compound; system; functional; remark; result
hydroxylated monoclinic HfO2(-111), with 2.3 terminal OH and 2.3 bridging OH per nm²; "N atom (bonded to H, C and Si, and to Hf of the surface; one of 2 alike) of intact adsorbed SiH2(NHtBu)2, coverage 0.76 per nm²"; HSE06 ΔSCF on r²SCAN+rVV10 geometries; not checked against measurements; core-level N 1s binding-energy shift (relative to N bonded to H, C and Si in gaseous SiH2(NHtBu)2) -0.81 eV
amorphous SiO2 with 4.1 Si-CH3 groups/nm²; "N atom (in a molecule with no bond to the surface; bonded to 2 C and Si; one of 2 alike) of intact adsorbed SiH2(NEt2)2, coverage 0.69 per nm²"; PBEsol ΔSCF on r²SCAN+rVV10 geometries; "not checked against measurements; one small patch, and a learned potential made the glass"; core-level N 1s binding-energy shift (relative to N bonded to 2 C and Si in gaseous SiH2(NEt2)2) -0.97 eV
β-Si3N4(0001) with 6.0 NH2 and 6.0 NH per nm²; "N atom (in F5H5HfN3W; bonded to 2 H and Hf) of the adsorbed product of the step Hf-N-H* + WF6 → Hf-N-WF5* + HF (earlier: HfCl4 binds at N-H and loses Cl as HCl, then NH3 replaces the grafted group's Cl with NH2, releasing HCl (three times)), coverage 0.67 per nm²"; HSE06 ΔSCF on r²SCAN+rVV10 geometries; "not checked against measurements; the product may have lower forms"; XPS chemical shift of N 1s vs. N bonded to 3 H in NH3(g) -4.46 eV
layer of SiO2 on top of Si3N4; "N atom (bonded to 3 Si at 1.71 to 1.77 Å; 1.7 Å from the defect's centre; 5.0 Å into the amorphous Si3N4 from the interface) at a Si dangling bond (backed by three N) (charge +1; 6.4 Å into the amorphous Si3N4 from the interface) in a stack"; PBEsol ΔSCF on HSE06 geometries; "atoms' shifts narrowly missed their lab check; one small model of the interface"; "N 1s core-level shift relative to the same atom in the defect-free structure 0.80 eV; N 1s chemical shift due to initial-state effects, relative to the same atom in the defect-free system 0.76 eV; N 1s chemical shift due to final-state effects, relative to the same atom in the defect-free system 0.04 eV"
Si3N4 on Si(001); "N atom (bonded to 4 Si at 1.79 to 1.97 Å; 1.9 Å into the amorphous Si3N4 from the interface) in a stack"; r²SCAN ΔSCF on HSE06 geometries; "atoms' shifts narrowly missed their lab check; one small model of the interface"; nitrogen 1s binding energy minus its average over the interior of the amorphous Si3N4 layer 1.31 eV
bare Si(100), with buckled dimers (p(2×2)); N atom (bonded to 2 H and C, and to Si of the surface) of intact adsorbed tBuNH2, coverage 0.85 per nm²; HSE06 ΔSCF on r²SCAN+rVV10 geometries; not checked against measurements; core-level N 1s binding-energy shift (relative to N bonded to 2 H and C in gaseous tBuNH2) 1.49 eV
pristine MgO(100); N atom (bonded to 2 C and Hf) of intact adsorbed Hf(NMe2)4, coverage 0.71 per nm²; PBEsol ΔSCF on r²SCAN+rVV10 geometries; not checked against measurements; N 1s BE shift from N attached to 2 C and one Hf in TDMAHf vapor -1.02 eV
uncovered (110) face of molybdenum; N atom (bonded to C and N, and to 2 Mo of the surface) of intact adsorbed benzotriazole, coverage 0.89 per nm²; r²SCAN ΔSCF on r²SCAN+rVV10 geometries; not checked against measurements; "core-level N 1s binding-energy shift (relative to N bonded to N and C in gaseous benzotriazole, after adding the adsorbate-free surface's work function) -1.15 eV; initial-state part of the N 1s shift (relative to N bonded to N and C in gaseous benzotriazole, after adding the adsorbate-free surface's work function) 2.32 eV; final-state (screening) part of the N 1s shift (relative to N bonded to N and C in gaseous benzotriazole, after adding the adsorbate-free surface's work function) -3.47 eV"
uncovered (0001) face of ruthenium; "N atom (in C6H18N3Sn; bonded to 2 C and Sn) of reacted Sn(NMe2)4 (split into C6H18N3Sn (on Ru) and C2H6N (on Ru)), coverage 0.99 per nm²"; r²SCAN ΔSCF on r²SCAN+rVV10 geometries; "not checked against measurements; other products may be lower; the hole is probably overscreened in this small cell; a charge-transfer final state, so the main line may lie higher"; "N 1s core-level shift (CLS) from N bonded to 2 C and one Sn in the isolated Sn(NMe2)4 molecule, aligned to the vacuum level by adding the adsorbate-free slab's work function -0.31 eV; final-state (screening) part of the N 1s shift (relative to N bonded to 2 C and Sn in gaseous Sn(NMe2)4, after adding the adsorbate-free surface's work function) -1.77 eV"
uncovered (111) face of copper; N atom (bonded to C and N, and to Cu of the surface) of intact adsorbed 1,2,4-triazole, coverage 1.14 per nm²; RPBE ΔSCF on r²SCAN+rVV10 geometries; not checked against measurements; core-level N 1s binding-energy shift (relative to N bonded to C and N in gaseous triazole, after adding the adsorbate-free surface's work function) -0.89 eV
wurtzite gallium mononitride; N_i–N_i center, charge 0, atom: N with 2 N at 1.24 to 1.36 Å and 1 Ga at 1.89 Å, part of the defect; PBEsol ΔSCF on r²SCAN geometries; such values missed their lab check; N 1s core-level shift relative to the perfect crystal 3.38 eV
wurtzite aluminium nitride; Sb_N defect, charge 0, atom: N with 5 Al at 1.93 to 2.40 Å, 4.8 Å from the defect; r²SCAN ΔSCF; such values missed their lab check; "N 1s core-level shift relative to the perfect crystal 0.43 eV; initial-state N 1s binding-energy shift with respect to the pristine crystal 0.57 eV; final-state term of the N 1s CLS (referenced to the defect-free bulk) -0.14 eV"